r²SCAN with a full core hole gives an O atom (neighbours In at 2.03 Å (which has 5 O), In at 2.09 Å (6 O), In at 2.16 Å (4 O); 3.35 Å from the defect) at an O vacancy (charge 0; the missing O was bonded to 3 In and 1 Ga; nearest metals In at 1.7 Å, Ga at 1.8 Å, In at 2.4 Å, In at 2.6 Å and Zn at 3.3 Å) in low-density a-InGaZnO₄ model with ρ = 5.53 g·cm⁻³ (broadened by 1 eV, energy scale aligned to the experimental peak of ZnO) (remark: not checked against measurements; a learned potential made the glass) a peak cross-section of the O K-edge absorption (1st of 2 peaks) of 1.19 Mb and a peak cross-section of the O K-edge absorption (2nd of 2 peaks) of 0.67 Mb.